Simulation summary

MACE-MPA-0 (machine-learned potential) gives a (010)-oriented Ge$_{5}$Si surface (Imm2) (12.1 Å film, hydrogen-capped) an excess energy per unit surface area vs. the bulk and free H$_{2}$ molecules of 0.309 J/m^2.
PBEsol+D3(BJ) gives a sheet of MgCdCl2Br2 (Cm) (3 layers) (remark: doubtful) a VBM depth below vacuum of 7.35 eV.